DFT results

Au<sub>5</sub>HI<sub>4</sub> (I4/mmm, No. 139) was studied in PBE+D3(BJ), where its V/N equals 30.5 A^3/atom. Within DFT (PBEsol), CsAlO2 (Fd-3m) is found to have a formation energy per atom of -2.61 eV atom⁻¹. Within DFT (PBEsol), Cu<sub>2</sub>NiSn (Cmcm, No. 63) (ε<sub>biax</sub> = +1% in the (001) plane, all other strains zero) is found to have a density of states within about 0.2 eV of the Fermi energy of 0.471 states/eV per atom. Within DFT (PBEsol), RhIrO<sub>4</sub> (Cmmm, No. 65) (under 4 GPa pressure) is found to have a lowest optical phonon frequency at Γ (imaginary shown as negative) of 148.8 cm-1. YScInN<sub>3</sub> (C2/m, No. 12) (under 8 GPa pressure) was studied in DFT (PBEsol), where its conduction-band effective mass equals 0.39 mₑ. A free-standing 2D crystal of Mo<sub>3</sub>Se<sub>5</sub>S was studied in hybrid DFT (HSE06), where its calculated E<sub>g</sub> equals 1.96 eV. Within DFT-LDA, Ni2GaAl (P4/mmm) (-1% biaxial strain in the (110) plane) is found to have a density of states within about 0.2 eV of the Fermi energy of 0.396 states/eV per atom, a mean magnitude of the group velocity on the Fermi surface of 7.173 10⁵ m/s, an elastic strain energy of 1.060 meV/atom and an avg. in-plane stress (+ = tension) of -1.270 GPa. HfZr<sub>2</sub>WI<sub>12</sub> (R-3m, No. 166) was studied in PET-MAD-S 1.6 (machine-learned potential) (remark: without LO-TO splitting), where its ω<sub>max</sub>(Γ) equals 201 cm-1.